First-principles data

When a neutral Mg vacancy (site 2 of 2) in Mg2Sn3ZnO6 (Pm) (24-atom cell, from the pure elements) is calculated with r2SCAN+rVV10 (remark: doubtful: it includes the strain energy of another functional's geometry), the defect formation energy is 5.83 eV.

We ran revTPSS on Hg substituting for Ga in Ti4GaSiC2 (P-6m2) (1 in 4) and found that its N(E) within ~0.4 eV of E_F is 0.387 states/eV per atom.